Relaxed structures from a DFT study of N on O's site next to Zr on Hf's site in HfO2 (Pca21); at a 3-fold site of O

They can include metastable forms, forms that only their symmetry keeps from distorting, and reference structures, such as a clean host or a free molecule. Many lattices were held, and may come from another functional. Learned potentials proposed many of the starting structures, and made any amorphous part.

A supercell with the defect (31 Hf, 1 N, 63 O and 1 Zr atoms, charge +3), relaxed in r2SCAN:
96
Lattice="10.4922 0 0 0 5.0301 10.1176 5.2461 -10.0602 0" pbc="T T T"
Hf 10.655 -8.899 0.001
Hf 8.039 -6.206 0.007
Hf 13.273 -6.226 0.01
Hf 5.447 -3.88 0.008
Hf 8.033 -1.158 0.022
O 11.893 -5.141 1.242
O 1.384 -0.186 1.222
O 9.201 0.341 1.227
O 6.668 -5.225 1.272
O 4.067 -4.861 1.266
O 9.289 -4.81 1.269
O 6.629 -0.194 1.289
O 4.005 0.187 1.277
O 5.96 -7.905 1.785
O 11.207 -7.865 1.813
O 8.594 -7.178 1.818
O 5.962 -2.859 1.821
O 3.294 -2.19 1.814
O 13.79 -7.143 1.869
O 8.649 -2.12 1.866
O 11.187 -2.864 2.189
Hf 10.33 -0.932 2.401
Hf 5.121 -6.228 2.536
Hf 10.328 -6.176 2.537
Hf 13.098 -3.967 2.483
Hf 7.709 -3.831 2.523
Hf 5.057 -1.176 2.524
Hf 2.467 1.197 2.522
Hf 7.661 1.197 2.541
N 10.906 -2.674 3.594
O 11.81 -5.27 3.795
O 6.478 -5.201 3.802
O 3.879 -4.835 3.816
O 9.085 -4.826 3.819
O 6.405 -0.174 3.811
O 1.222 -0.141 3.779
O 9.099 0.005 3.816
O 3.849 0.241 3.805
O 12.222 -2.723 4.226
O 7.173 -7.891 4.349
O 15.049 -7.241 4.327
O 7.237 -2.822 4.325
O 4.466 -2.194 4.327
O 9.821 -7.136 4.371
O 7.203 2.105 4.405
Hf 8.013 -6.216 5.075
Hf 13.342 -6.246 5.067
Hf 5.441 -3.848 5.073
Hf 2.84 -1.06 5.082
Hf 7.874 -1.085 5.126
Hf 5.391 1.221 5.074
Hf 10.671 1.166 5.104
Zr 10.664 -4.12 5.188
O 6.652 -5.212 6.328
O 14.544 -4.84 6.32
O 11.881 -0.206 6.325
O 4.005 0.205 6.335
O 9.237 0.174 6.326
O 11.93 -5.294 6.351
O 9.254 -4.934 6.387
O 6.6 -0.173 6.357
O 8.683 -2.268 6.657
O 11.228 -2.897 6.824
O 3.332 -2.182 6.832
O 5.999 -2.82 6.851
O 0.692 2.143 6.91
O 5.941 2.144 6.913
O 3.307 2.834 6.911
O 8.594 2.86 6.899
Hf 15.58 -6.199 7.609
Hf 7.716 -3.868 7.584
Hf 12.97 -3.866 7.609
Hf 5.05 -1.171 7.61
Hf 10.325 -1.216 7.558
Hf 2.442 1.166 7.634
Hf 7.694 1.197 7.611
Hf 5.069 3.795 7.669
O 6.492 -5.221 8.836
O 14.352 -4.856 8.849
O 11.698 -0.233 8.837
O 9.102 0.181 8.841
O 11.719 -5.229 8.871
O 9.097 -4.839 8.873
O 6.477 -0.203 8.859
O 3.834 0.184 8.874
O 9.768 -2.188 9.349
O 12.407 -2.872 9.397
O 7.167 -2.844 9.362
O 4.518 -2.168 9.388
O 7.187 2.165 9.426
O 4.537 2.843 9.441
O 1.886 2.133 9.495
O 9.818 2.88 9.483
Hf 10.608 1.092 10.032
Hf 5.431 -3.832 10.057
Hf 2.802 3.849 10.11

A supercell with the defect (31 Hf, 1 N, 63 O and 1 Zr atoms, charge +3), relaxed in HSE06:
96
Lattice="10.4922 0 0 0 5.0301 10.1176 5.2461 -10.0602 0" pbc="T T T"
Hf 10.652 -8.896 0.005
Hf 8.036 -6.212 0.013
Hf 13.273 -6.232 0.014
Hf 5.446 -3.876 0.017
Hf 2.799 -1.185 0
Hf 8.032 -1.162 0.028
O 11.905 -5.127 1.238
O 1.385 -0.187 1.231
O 9.211 0.33 1.232
O 6.678 -5.214 1.275
O 4.075 -4.869 1.273
O 9.3 -4.822 1.269
O 6.637 -0.184 1.291
O 4.011 0.177 1.28
O 5.971 -7.895 1.772
O 11.216 -7.855 1.8
O 8.603 -7.189 1.806
O 5.972 -2.848 1.811
O 3.303 -2.203 1.802
O 13.8 -7.153 1.855
O 8.659 -2.13 1.851
O 11.191 -2.862 2.228
Hf 10.331 -0.936 2.414
Hf 5.124 -6.232 2.544
Hf 10.329 -6.18 2.541
Hf 13.103 -3.97 2.486
Hf 7.711 -3.827 2.53
Hf 5.057 -1.178 2.532
Hf 2.465 1.2 2.531
Hf 7.661 1.199 2.543
N 10.925 -2.667 3.611
O 11.805 -5.265 3.796
O 6.473 -5.191 3.805
O 3.873 -4.848 3.818
O 9.087 -4.827 3.823
O 6.396 -0.165 3.817
O 1.212 -0.125 3.785
O 9.085 -0.01 3.815
O 3.839 0.231 3.81
O 12.216 -2.717 4.228
O 7.166 -7.874 4.336
O 15.041 -7.253 4.315
O 7.235 -2.811 4.313
O 4.461 -2.204 4.317
O 9.812 -7.146 4.355
O 7.194 2.115 4.39
Hf 13.344 -6.25 5.072
Hf 8.017 -6.215 5.08
Hf 5.442 -3.846 5.08
Hf 2.844 -1.063 5.095
Hf 7.869 -1.085 5.136
Hf 5.392 1.226 5.079
Hf 10.675 1.173 5.114
Zr 10.672 -4.122 5.19
O 11.946 -5.28 6.349
O 6.668 -5.199 6.331
O 14.558 -4.85 6.323
O 11.895 -0.192 6.328
O 4.018 0.194 6.338
O 9.248 0.163 6.326
O 9.27 -4.941 6.388
O 6.61 -0.16 6.362
O 8.685 -2.274 6.652
O 11.233 -2.89 6.811
O 6.008 -2.807 6.836
O 3.341 -2.19 6.825
O 0.704 2.156 6.899
O 5.951 2.159 6.899
O 3.316 2.823 6.895
O 8.604 2.848 6.884
Hf 15.579 -6.201 7.616
Hf 7.717 -3.863 7.589
Hf 12.969 -3.861 7.614
Hf 5.053 -1.173 7.617
Hf 10.324 -1.224 7.559
Hf 2.443 1.172 7.641
Hf 7.693 1.204 7.618
Hf 5.068 3.792 7.675
O 6.479 -5.21 8.84
O 11.684 -0.225 8.834
O 9.09 0.172 8.845
O 11.707 -5.219 8.873
O 9.084 -4.851 8.876
O 14.339 -4.867 8.851
O 6.465 -0.191 8.864
O 3.821 0.172 8.877
O 9.757 -2.2 9.334
O 12.396 -2.863 9.385
O 7.155 -2.834 9.352
O 4.509 -2.181 9.377
O 7.172 2.178 9.414
O 4.522 2.83 9.427
O 1.872 2.143 9.483
O 9.805 2.865 9.463
Hf 10.601 1.085 10.024
Hf 5.429 -3.83 10.065

A supercell with the defect (31 Hf, 1 N, 63 O and 1 Zr atoms, charge +3), relaxed in PBEsol:
96
Lattice="10.4922 0 0 0 5.0301 10.1176 5.2461 -10.0602 0" pbc="T T T"
Hf 8.04 -6.207 0.005
Hf 13.272 -6.226 0.009
Hf 5.45 -3.882 0.003
Hf 8.035 -1.158 0.02
O 11.891 -5.139 1.247
O 1.386 -0.187 1.225
O 9.197 0.345 1.23
O 6.667 -5.226 1.276
O 4.068 -4.861 1.269
O 9.289 -4.808 1.273
O 6.628 -0.195 1.293
O 4.004 0.187 1.28
O 5.959 -7.909 1.784
O 11.208 -7.865 1.81
O 8.595 -7.176 1.819
O 5.964 -2.86 1.817
O 3.295 -2.189 1.811
O 13.789 -7.139 1.87
O 8.65 -2.119 1.864
O 11.191 -2.861 2.197
Hf 10.328 -0.932 2.401
Hf 5.121 -6.228 2.534
Hf 10.328 -6.173 2.535
Hf 13.101 -3.969 2.483
Hf 7.708 -3.831 2.521
Hf 5.056 -1.176 2.521
Hf 2.465 1.196 2.519
Hf 7.659 1.196 2.539
N 10.911 -2.68 3.594
O 11.814 -5.271 3.798
O 6.481 -5.202 3.806
O 3.883 -4.835 3.82
O 9.088 -4.822 3.822
O 6.406 -0.175 3.814
O 1.226 -0.148 3.784
O 9.103 0.01 3.822
O 3.853 0.245 3.808
O 12.215 -2.724 4.23
O 7.174 -7.894 4.347
O 15.051 -7.239 4.325
O 7.235 -2.823 4.325
O 4.461 -2.194 4.324
O 9.823 -7.13 4.371
O 7.203 2.103 4.404
Hf 8.015 -6.214 5.072
Hf 13.345 -6.245 5.065
Hf 5.444 -3.847 5.071
Hf 2.842 -1.056 5.08
Hf 7.876 -1.083 5.126
Hf 5.393 1.221 5.072
Hf 10.673 1.164 5.101
Zr 10.667 -4.125 5.185
O 6.651 -5.214 6.332
O 14.543 -4.839 6.324
O 11.881 -0.207 6.332
O 4.005 0.207 6.34
O 9.237 0.172 6.331
O 11.93 -5.298 6.355
O 9.251 -4.929 6.389
O 6.598 -0.174 6.36
O 8.678 -2.265 6.662
O 11.225 -2.902 6.819
O 3.332 -2.182 6.828
O 5.997 -2.823 6.851
O 0.692 2.14 6.907
O 5.942 2.142 6.911
O 3.307 2.836 6.906
O 8.595 2.86 6.896
Hf 15.579 -6.199 7.606
Hf 7.714 -3.869 7.582
Hf 12.968 -3.867 7.605
Hf 5.046 -1.172 7.608
Hf 10.325 -1.218 7.557
Hf 2.441 1.166 7.633
Hf 7.694 1.196 7.608
Hf 5.067 3.797 7.664
O 6.493 -5.224 8.84
O 11.699 -0.236 8.842
O 9.103 0.18 8.844
O 11.721 -5.232 8.874
O 14.352 -4.857 8.852
O 9.099 -4.837 8.876
O 6.479 -0.206 8.862
O 3.835 0.184 8.879
O 9.769 -2.187 9.35
O 12.407 -2.874 9.394
O 7.166 -2.846 9.362
O 4.516 -2.168 9.387
O 7.187 2.162 9.424
O 4.536 2.844 9.437
O 1.885 2.131 9.491
O 9.818 2.88 9.479
Hf 10.607 1.089 10.029
Hf 10.657 -3.871 10.116
Hf 5.432 -3.835 10.055
Hf 2.804 3.849 10.106

A supercell with the defect (31 Hf, 1 N, 63 O and 1 Zr atoms, charge +3), relaxed in RPBE:
96
Lattice="10.4922 0 0 0 5.0301 10.1176 5.2461 -10.0602 0" pbc="T T T"
Hf 8.043 -6.201 -0.001
Hf 13.273 -6.22 0.004
Hf 8.034 -1.157 0.014
O 11.875 -5.151 1.243
O 1.381 -0.192 1.209
O 9.187 0.36 1.221
O 6.654 -5.24 1.266
O 4.056 -4.847 1.257
O 9.277 -4.79 1.262
O 6.619 -0.206 1.282
O 3.994 0.203 1.269
O 5.943 -7.922 1.804
O 11.191 -7.879 1.831
O 8.579 -7.155 1.841
O 5.946 -2.877 1.835
O 3.272 -2.166 1.836
O 13.772 -7.121 1.893
O 8.628 -2.1 1.887
O 11.165 -2.877 2.198
Hf 10.328 -0.932 2.386
Hf 5.119 -6.223 2.527
Hf 10.329 -6.168 2.531
Hf 13.093 -3.962 2.477
Hf 7.708 -3.832 2.513
Hf 5.055 -1.174 2.51
Hf 2.467 1.196 2.511
Hf 7.661 1.196 2.536
N 10.887 -2.667 3.607
O 11.82 -5.275 3.794
O 6.49 -5.216 3.797
O 3.888 -4.815 3.812
O 9.094 -4.812 3.814
O 1.237 -0.157 3.77
O 6.419 -0.189 3.8
O 9.12 0.026 3.815
O 3.867 0.257 3.796
O 12.209 -2.729 4.247
O 15.069 -7.219 4.346
O 7.251 -2.843 4.342
O 4.474 -2.181 4.338
O 9.843 -7.114 4.395
O 1.945 2.145 4.374
O 7.224 2.084 4.428
Hf 8.012 -6.215 5.065
Hf 13.344 -6.241 5.061
Hf 5.444 -3.847 5.063
Hf 2.84 -1.053 5.065
Hf 7.887 -1.088 5.108
Hf 5.395 1.217 5.065
Hf 10.671 1.161 5.092
Zr 10.659 -4.126 5.185
O 11.915 -5.316 6.349
O 6.636 -5.23 6.323
O 14.528 -4.825 6.314
O 6.591 -0.197 6.344
O 11.866 -0.226 6.319
O 3.992 0.222 6.329
O 9.227 0.181 6.32
O 9.238 -4.921 6.38
O 8.682 -2.263 6.659
O 11.215 -2.918 6.835
O 3.318 -2.169 6.839
O 5.984 -2.841 6.871
O 5.924 2.117 6.934
O 11.164 2.118 6.934
O 3.289 2.855 6.935
O 8.58 2.878 6.92
Hf 15.583 -6.197 7.6
Hf 7.715 -3.87 7.575
Hf 12.97 -3.87 7.599
Hf 5.046 -1.17 7.599
Hf 10.328 -1.217 7.552
Hf 2.441 1.162 7.624
Hf 7.697 1.189 7.596
Hf 5.07 3.797 7.658
O 6.509 -5.237 8.83
O 14.369 -4.843 8.844
O 11.718 -0.251 8.835
O 6.496 -0.222 8.848
O 9.117 0.191 8.829
O 11.737 -5.245 8.865
O 9.115 -4.822 8.865
O 3.852 0.2 8.868
O 7.184 -2.859 9.378
O 12.424 -2.888 9.413
O 9.784 -2.171 9.368
O 4.533 -2.149 9.406
O 7.212 2.141 9.444
O 1.907 2.112 9.513
O 4.561 2.865 9.464
O 9.844 2.905 9.516
Hf 5.434 -3.835 10.047
Hf 10.612 1.094 10.023
Hf 10.66 -3.872 10.11
Hf 5.452 1.145 10.11
Hf 2.804 3.851 10.097
